CaBi2O4 in C2/m was studied in r2SCAN+rVV10, where its ρ equals 7.40 g/cc, its energy relative to competing phases equals 27 meV per atom and its cohesive energy equals 4.57 eV/atom.
Within DFT (r2SCAN), Sc4SbSe2 in Cmcm is found to have a ρ of 4.90 g/cc, an energy relative to competing phases of 65 meV per atom, a cohesive energy of 4.76 eV/atom and an electronic DOS g(E_F) of 0.61 per eV per atom.
Ta4SeS in P4mm was studied in r2SCAN+D4, where its ρ equals 12.78 g/cc, its energy relative to competing phases equals 33 meV per atom and its electronic DOS g(E_F) equals 0.59 per eV per atom.
Within DFT (r2SCAN), CrW2O6 in P42/mnm is found to have a ρ of 8.96 g/cc, a cohesive energy of 6.29 eV/atom and an electronic DOS g(E_F) of 0.045 per eV per atom.
kagome FeSn in P6/mmm was studied in DFT (r2SCAN), where its ρ equals 7.89 g/cc, its cohesive energy equals 3.89 eV/atom and its electronic DOS g(E_F) equals 0.446 per eV per atom.
ordered HfGe0.5Si1.5 in Amm2 was studied in DFT (r2SCAN), where its ρ equals 8.57 g/cc, its energy relative to competing phases equals 38 meV per atom and its electronic DOS g(E_F) equals 0.23 per eV per atom.
LaMnSi in Pnma was studied in hybrid DFT (HSE06), where its ρ equals 5.39 g/cc and its energy relative to competing phases equals 27 meV per atom.
PdHf2Te2 in I4/mmm was studied in r2SCAN+rVV10, where its ρ equals 10.29 g/cc, its energy relative to competing phases equals 206 meV per atom, its cohesive energy equals 5.23 eV/atom and its electronic DOS g(E_F) equals 0.60 per eV per atom.
In the lab, RbAuO2 (Cmcm) shows a density of 6.2 g/cm³ (KCuO2 type, X-ray diffraction). Within DFT (r2SCAN), RbAuO2 in Cmcm is found to have a ρ of 6.03 g/cc, an energy relative to competing phases of -116 meV per atom and a cohesive energy of 3.35 eV/atom.
KTlSO4 in Pnma was studied in DFT (PBEsol), where its ρ equals 4.99 g/cc and its energy relative to competing phases equals -5 meV per atom.
Within r2SCAN+rVV10, Sc5Ag2Sb in I4/mcm is found to have a ρ of 5.38 g/cc, a cohesive energy of 4.21 eV/atom and an electronic DOS g(E_F) of 0.98 per eV per atom.
Within r2SCAN+rVV10, Cs7Zn12InSe16 in P1 is found to have a ρ of 5.03 g/cc, an energy relative to competing phases of 62 meV per atom and a cohesive energy of 2.98 eV/atom.